Computed values

DD-PBE0 gives a-In-Ga-Zn-O (In:Ga:Zn = 5:1:3) containing an O_i defect (at a site where it rests at charge 0 as a peroxide ion, with O bonded to Ga at 2.03 Å, Zn at 2.14 Å, In at 2.37 Å, and O bonded to Zn at 2.13 Å, Zn at 2.21 Å, In at 2.31 Å) (remark: a learned potential made the glass; not checked against measurements, and a related check on crystals missed; a single hole may be bound too weakly; one site in one model) a (0/-) level's depth below the conduction band minimum of 0.66 eV, a (-/2-) level's depth below the conduction band minimum of 1.25 eV, an acceptor ionization energy (0/-) of 2.22 eV and a (-/2-) level relative to the valence band maximum of 1.63 eV.
RPBE//rev-vdW-DF2 predicts that cyclo[CCH2CH2CHCHCH2CH2CH]* → cyclo[CCH2CHCHCHCH2CH2CH]* + H* on Si-terminated IrSi(011) (b < a < c) (remark: not checked against measurements) has a ΔE_rxn (species adsorbed separately) of -0.14 eV.
transition-state theory on rev-vdW-DF2//r2SCAN+rVV10 gives the reaction BuNH2 → C4H10N* + H* (by C-H scission, on the surface's metal atoms; BuNH2 = butylamine) on clean (100) surface of TiN (1.16 nm² periodic slab, gas held at 10 Pa) (remark: this method missed its lab check on sticking probabilities) an activation energy of the reaction from the adsorbed state, from the local Arrhenius slope at 250 °C of 1.61 eV, a log10 of the forward rate constant from the adsorbed state (s⁻¹) at 250 °C of -3.2, a common logarithm of the rate coefficient for the reverse process (per second) at 250 °C of 4.5 and a log10 of the reactive sticking coefficient at 250 °C of -10.7.
r2SCAN+rVV10//rev-vdW-DF2 predicts that the reaction SiH4* + F* → SiH3* + HF* on Si-terminated tetragonal WSi2(112) (remark: not checked against measurements) has a ΔE_rxn (species adsorbed separately) of 0.95 eV.
LDA predicts that antipolar o-HfO2 (Pbca) with 6.25% Ba cation substitution compensated by 3.12% vacancies on the O sublattice (stress-free, Hf30Ba2O62 SQS supercell, one configuration) (remark: not checked against measurements) has an energy relative to the polar o-phase (Pca2_1) of -25.4 meV per formula unit.
PBE0-D3(BJ)//ωB97X-D3(BJ) predicts that the prereaction complex for gas-phase formation of Ru(SiH3)2Cl2(CO)2 from RuCl2(CO)2 and Si2H6 by oxidative addition (OA) (spin multiplicity 1) (remark: not checked against measurements) has an enthalpy relative to the separated reactants at 298 K of -76.6 kJ mol⁻¹.
optB88-vdW//r2SCAN+rVV10 predicts that the reaction Hf(NMe2)4 → C8H23HfN4* + H* (by C-H scission; Hf(NMe2)4 = tetrakis(dimethylamido)hafnium) at a full inhibitor layer of hexanethiol (bound by HexSH → C6H13S* + ½ H2; 6.1 per nm²), less one molecule per cell, on bare Cu(111) (1.48 nm² cell) (remark: not checked against measurements; a structure isn't fully relaxed; a surface atom is drawn up, over an unknown barrier; from a constrained structure, not a true saddle; includes a rearrangement of the surface; the inhibitors move aside, over an unknown barrier) has a ΔE‡ relative to the separated reactants of 1.96 eV and an Ea from the adsorbed state of 2.78 eV.
a collision-limit estimate on ωB97M-V//PBE0-D3(BJ) with Lindemann falloff predicts that the gas-phase reaction Cu(hfac)(vtms) → Cu(vtms) + hfac (hfac: hexafluoroacetylacetonate, vtms: vinyltrimethylsilane, SiC5H12) (remark: not checked against measurements) has a lg(k_upper / s⁻¹) at 300 °C, 100 Pa of N2 of -23.6.
vdW-DF2 gives NMe3 adsorbed on bare NiAl(110) (molecularly adsorbed at 1.08 per nm²) a shortest bond from adsorbate N to surface Al of 2.31 Å.
HSE06 gives a defect pair of a Ga vacancy and a substitutional F impurity at the O site in beta-Ga2O3 (C2/m, no. 12) (charge -1, spin 1/2, on the Ga site with 4 O at a mean 1.84 Å and the O site with 3 Ga at a mean 1.91 Å, about Cs symmetry, nucleus: Ga with 6 O at 1.96 to 2.04 Å, part of the defect, 3.71 Å from the atom with the most spin) a nuclear quadrupole coupling constant (NQCC) of gallium-69 of 20.9 MHz, an EFG asymmetry parameter η of 0.47 and a N↑ − N↓ in the atom's Voronoi cell of 0.000 electrons.
LAK on r2SCAN geometries gives an O atom (bonded to 2 In and 1 Ga; 3.14 Å from the defect) at an O vacancy holding two H (charge +2; as one H on metal and a hydroxyl; the missing O was bonded to 2 In, 1 Ga and 1 Zn; nearest metals Ga at 1.8 Å, In at 2.2 Å, Zn at 2.5 Å, In at 2.5 Å and In at 3.6 Å) in amorphous InGaZnO_x (In/Ga/Zn molar ratio 2/3/1) (remark: such values missed their lab check; a learned potential made the glass) a ¹⁷O quadrupolar coupling constant C_Q of 4.95 MHz.
CCSD(T)//ωB97X-D3(BJ) predicts that e + MoO2S → S + MoO2+ + 2e (dissociative ionization, gas phase) (remark: not checked against measurements; some of this molecule's thresholds have a large triples correction) has a 0 K thermochemical threshold energy of 12.73 eV.
PBEsol ΔSCF on r2SCAN+rVV10 geometries gives a surface Ru atom (bonded to 6 Al and 4 Ru, and to C and Al of the adsorbate; 0.2 Å above the adsorbate-free surface's top heavy atom) beside intact adsorbed AlMe2(OiPr) on bare RuAl (110) substrate (adsorbed at an areal density of 1.00/nm²) (remark: its lab check passed, but had no case like this; its calibration, in a metal, may not carry over; at best metastable, as a reacted form is lower) a Ru 3d5/2 binding energy (referenced to the Fermi level, calibrated to one measured line) of 278.85 eV.
rev-vdW-DF2 + harmonic transition-state theory predicts that outward diffusion of O at the ferromagnetic Co(0001) surface (O areal density 2.1 nm⁻², from the energetically preferred site 2.15–4.3 Å below the surface to that in the top 2.15 Å) has a log₁₀ k (T = 200 °C, k in s⁻¹) of -5.4, a log₁₀ k (T = 300 °C, k in s⁻¹) of -2.2 and a log₁₀ k (T = 400 °C, k in s⁻¹) of 0.0.
optB88-vdW//rev-vdW-DF2 gives the decomposition of surface-bound AlH2F to surface-bound AlH2 and fluorine adatom on W(110) (remark: the same calculation in rev-vdW-DF2 missed its lab check) an activation energy from the adsorbed reactant of 1.16 eV and an Ea,app (from the gas-phase reactant) of -2.01 eV.
transition-state theory on rev-vdW-DF2//r2SCAN+rVV10 gives the reaction [C6H6N]* + MoO2Cl2 → Cl* + [C6H6N]MoO2Cl at a full inhibitor layer of aniline (bound by aniline + OH* → C6H6N* + H2O; 2.7 per nm²), less one molecule per cell, on OH-terminated amorphous TiO2 (4.1 OH nm⁻²) (1.46 nm² periodic slab, gas held at 10 Pa) (remark: not checked against measurements; a higher saddle may lie on the way; an unconfirmed saddle; one patch of a glass that a learned potential made; with estimated vibrations) an activation energy of the reaction from the adsorbed state, from the local Arrhenius slope at 400 °C of 0.66 eV, a log10 of the forward rate constant from the adsorbed state (s⁻¹) at 400 °C of 8.3, a common logarithm of the rate coefficient for the reverse process (per second) at 400 °C of 9.1 and a log10 of the reactive sticking coefficient at 400 °C of -0.9.
r2SCAN + Landauer transport predicts that the bcc W(110)/bcc Mo(110) (7 ML)/bcc W(110) trilayer (listed bottom to top, strain ≤ 0.4%, close-packed rows parallel) (remark: this method missed its lab check on sharp joins of pure metals; an idealized interface; may not be converged) has an areal resistance of 0.150 fΩ m², an average probability of electron reflection of 10.8 % and a Landauer G/A of 0.7197 ×10¹⁵ S/m².
r2SCAN-D4//ωB97X-D3(BJ) predicts that the Cl-loss channel forming SSCl⁻ in DEA to gaseous S2Cl2 (parent molecule: disulfur dichloride) (remark: not checked against measurements; a ground state's spin is unsure) has a 0 K thermochemical threshold energy of 0.01 eV.
RPBE//rev-vdW-DF2 gives the surface step CH3NCCH* + O* → CH2NCCH* + OH* on the (10-11) face of ruthenium (remark: not checked against measurements) a ΔE_rxn (species adsorbed separately) of 0.75 eV.
binary-encounter-Bethe (BEB) theory on Hartree-Fock orbitals with an ωB97M-V threshold predicts that gaseous ScI (name: scandium monoiodide) (remark: not checked against measurements; Hartree-Fock's electronic state may differ from DFT's; a ground state's spin is unsure) has a Maxwell-averaged electron ionisation rate coefficient ⟨σv⟩ at Te = 2 eV of 2e-15 m³/s, a Maxwell-averaged electron ionisation rate coefficient ⟨σv⟩ at Te = 3 eV of 9e-15 m³/s, a Maxwell-averaged electron ionisation rate coefficient ⟨σv⟩ at Te = 5 eV of 3.6e-14 m³/s and a Maxwell-averaged electron ionisation rate coefficient ⟨σv⟩ at Te = 10 eV of 1.2e-13 m³/s.
PBE0-D3(BJ)/SMD//B3LYP-D4 predicts that the aqueous cleavage of the Zr-O bond of Zr(OH)2F-OZr(OH)3 (a cluster model of ZrO2) by acid hydrolysis with H3O⁺ (3 further explicit waters, etchant at 1 mol/L, hydrolysis) (remark: this method missed its lab check; the change with temperature is unreliable; the metal has fewer neighbors than in many solids, so may react far more easily than its film; the metal may hold too few waters; ωB97M-V's barriers on metals are below measured ones; forms with a further bridge, which can be much lower, were left out) has a per-bond log10 TST rate (rate in s⁻¹) for 1 M etchant at T = 80 °C of 5.1 and a per-bond log10 TST rate (rate in s⁻¹) for 1 M etchant at T = 160 °C of 6.3.
r2SCAN predicts that a Ga atom (bonded to 4 O; 3.08 Å from the defect) at an O vacancy (charge +2; the missing O was bonded to 2 In and 1 Zn; nearest metals In at 2.6 Å, In at 2.6 Å, Zn at 2.9 Å, Ga at 3.1 Å and In at 3.5 Å) in amorphous In-Ga-Zn oxide (In:Ga:Zn = 3:1:1) (remark: not checked against measurements; a learned potential made the glass; includes a lasting rearrangement of the glass; without the cell's charged background, about 0.2 eV higher per unit of positive charge; with the core hole its sign may differ) has an initial-state chemical shift of the Ga 1s binding energy from its mean in the defect-free film of -0.01 eV and an initial-state chemical shift of the Ga 1s XPS binding energy from the same atom's defect-free value of 0.03 eV.
r2SCAN gives an O atom (bonded to 2 In and 2 Ga; 2.69 Å from the defect) at an O vacancy holding one H (charge -1; as H on metal; the missing O was bonded to 1 In, 1 Ga and 2 Zn; nearest metals Zn at 1.6 Å, Zn at 1.9 Å, Ga at 2.2 Å, In at 2.6 Å and Ga at 3.0 Å) in amorphous InGaZnO4 (cooled at 3 K/ps) (remark: not checked against measurements; a learned potential made the glass; metals trap two of the electrons, and in HSE06 such forms are almost never as stable as charge +1; without the cell's charged background, about 0.2 eV higher per unit of positive charge; with the core hole its sign may differ) an initial-state chemical shift of the O 1s binding energy from its mean in the defect-free film of 0.07 eV and an initial-state chemical shift of the O 1s XPS binding energy from the same atom's defect-free value of -0.24 eV.
r2SCAN with a full core hole gives an O atom (neighbours Ga at 1.88 Å (which has 4 O), Zn at 2.07 Å (4 O), In at 2.25 Å (6 O), In at 2.37 Å (5 O); 2.31 Å from the defect) at an O vacancy (charge +2; the missing O was bonded to 2 In and 1 Zn; nearest metals In at 2.1 Å, In at 2.4 Å, Zn at 2.7 Å, Ga at 3.1 Å and Zn at 3.4 Å) in amorphous InGaZnO_x (In/Ga/Zn molar ratio 2/1/2) (1 eV broadening applied, energy calibrant: measured ZnO peak) (remark: such values missed their lab check; a learned potential made the glass) an oxygen K-edge photoabsorption onset (defined by σ reaching 0.25 Mb) of 531.45 eV, a centroid energy of the O K-edge absorption spectrum between 528 and 548 eV of 538.13 eV, a photon energy of the 1st of 3 absorption maxima at the oxygen K edge of 534.4 eV, an energy of the 2nd of 3 peaks in the O K-edge XANES of 537.6 eV and an O K-edge photoabsorption peak location (no. 3 of 3) of 546.0 eV.
ωB97M-V//r2SCAN+rVV10 predicts that the reaction Ge2H6 → GeH2(GeH3)* + H* (opening one of the surface's Si-Ge bonds) on Si0.5Ge0.5(100)-(2×1), with one H on each dimer atom (1.22 nm² cell) (remark: not checked against measurements; one random arrangement of the alloy) has a reaction energy to the adsorbed products, relative to the separated reactants of -0.63 eV.
r2SCAN+rVV10 predicts that the reaction Si-O + HBr → Si-Br + H-O of one molecule with one Si-O bond in amorphous carbon-doped silicon oxide (SiCOH) with a methyl/Si molar ratio of unity (represented by Si22C22O33H66) (scission of a representative 1.63 Å bond, with 3 O and 1 C around the attacked silicon and 2 Si subtending 130° at the leaving oxygen) (remark: the glass is a bond-switching model; rough, as the saddle's unstable mode wasn't resolved) has a ΔE_ZPE at the TS (vs. free gas + empty glass) of 0.13 eV.
r2SCAN+rVV10 gives antipolar orthorhombic (Pbca) ZrO2 with In on 3.12% of the cation sites and Ta on 3.12% of the cation sites (stress-free, one quasi-random Zr30InTaO64 cell) (remark: not checked against measurements) a shortest pseudocubic lattice parameter of 5.029 Å, an intermediate-length cell edge in the pseudocubic setting of 5.082 Å and a longest pseudocubic lattice parameter of 5.256 Å.
HSE06 gives C on Al's site in CuAu-ordered GaAlAs2 (P-4m2) (an ordered alloy) (remark: a charge may not be stable; this method missed its lab check on levels) a luminescence band width at 300 K for capture of a hole by the defect with charge 0 of 0.24 eV.
HISS gives an O vacancy in amorphous In-Ga-Zn oxide (In:Ga:Zn = 1:1:4) (156-atom sample no. 2, Fermi level at the conduction band minimum, against ½O2) (remark: a learned potential made the glass; not checked against measurements; corrected for the glass's own relaxation) a formation energy at the most stable site in charge state +2 of 2.69 eV.
rev-vdW-DF2 predicts that surface decomposition of SiIN(CH3)2* to SiN(CH3)2* + I* on the Si termination of Mo3Si(110) has a Si–I distance in the transition state, breaking bond of 3.22 Å, an abs(ν_imag) at the TS, rigid slab of 91 cm^-1, a net Bader charge of the adsorbate at the transition state of -0.28 e and a ZPE correction to the forward barrier of -0.04 eV.
r2SCAN gives a freestanding [100]-oriented nanowire, 0.79 nm in diameter, of Nb (Im-3m, no. 229) (9 atoms per unit cell) a N_broken/N_bulk for bonds no longer than 3.45 Å in the ideal cut of 35 % and a fraction of atoms with CN < CN_bulk in the ideal bulk-truncated structure of 89 %.
HSE06 on r2SCAN+rVV10 geometries gives a free-standing (011) film of 8 cation layers cut from monoclinic (P21/c) Hf0.5Zr0.5O2 (Hf and Zr in alternate planes, at -1.5% biaxial strain, bare) (remark: not checked against measurements; the k-mesh can miss a band edge) an electron affinity χ referenced to the bulk CBM on the side with the higher vacuum level of 2.56 eV and an electron affinity χ of the lower-E_vac face, referenced to the bulk conduction band minimum of 2.42 eV.